Calculated properties

Task: estimate the MP2 (Psi4) result for H<sub>3</sub>Si-OSiF (SiO elimination).
Answer: barrier 1.764 eV